{"compound": "Hf5CuPb3 (11-20) surface", "space_group": "P63/mcm", "method": "DFT-r2SCAN", "work function [eV]": 4.21}